According to HSE06, zinc replacing vanadium in A15 V3Pd in Pm-3n (16.7% Zn doping) has a N(E) within ~0.4 eV of EF of 0.645 states/eV per atom. According to MS-B86bl, lead replacing gallium (2-fold site) in SrNi2Ga9 in P6/mmm (sublattice concentration 1/18) (remark: doubtful: it includes the strain energy of another functional's geometry) has a ΔE_sub of 1.61 eV. According to HSE06, a thin (001)-oriented layer of Pb2O3 (thickness ≈ 9 Å, Ge substituted for the outermost Pb) has a calculated min. direct gap of 0.655 eV. According to HSE06, a neutral Ca vacancy in CaMg2Cu4 in I4/mmm (28-atom cell, from the pure elements) (remark: doubtful: it includes the strain energy of another functional's geometry) has a formation energy E_f of 2.42 eV. According to MACE-MPA-0 (machine-learned potential), Zr3PtRhPdAlIn2 in Pm has an average volume per atom of 19.0 Å³/atom. According to PBEsol, Sn2GeSi in I-42d has an average volume per atom of 27.8 Å³/atom. At the r2SCAN level, HfZr5In6 in Immm shows a unit-cell edge length a of 4.435 angstrom, a unit cell dimension b of 8.877 angstrom, a length of lattice vector c of 13.31 angstrom, a mass per unit volume of 8.386 g/cc, an avg. NN distance rNN of 3.130 angstrom and a separation of the closest pair of atoms of 3.123 angstrom. At the PBEsol level, the (110) surface plane of MnSn4Te5 in I4 (13.8 Å thick layer) (remark: not the ground state) shows an ionization energy of 4.12 eV. At the PET-OMAD-S (machine-learned potential) level, the (110) surface plane of CaZrIr2 in P4/mmm (4.5 Å thick layer) shows a surface energy σ of 1.40 J/m2. At the HISS+SOC level, a neutral tellurium-on-selenium antisite defect in MgHg3Se2Te2 in Cmm2 (periodic cell with 32 atoms) shows a calculated maximum bandgap in the neighbourhood of the Fermi energy of 0.770 eV and a calculated ε(lowest unoccupied) − ε(highest occupied) of 0.770 eV. According to r2SCAN, indium replacing zinc (site 1 of 3) in Mg3CdZn4O8 in C2 (sublattice concentration 1/8) has a unit-cell edge length a of 7.831 angstrom, a unit cell dimension b of 8.062 angstrom, a length of lattice vector c of 6.670 angstrom, a ⟨dNN⟩ (dopant site, 4-fold coordination) of 2.094 angstrom and a ΔV_atom/V_atom of 2.607 %. At the r2SCAN level, Nb substituting for Zn in orthorhombic ZnGeN2 in Pna21 (1 in 8) (remark: doubtful: the moment doesn't fit the electron count, so bands are partly filled on this k-mesh) shows a calculated maximum bandgap in the neighbourhood of the Fermi energy of 1.936 eV and a calculated ε(lowest unoccupied) − ε(highest occupied) of 0.000 eV. In the lab, undoped ZnGeN2 (Pna21) shows a band gap of 3.3 eV (approximate value).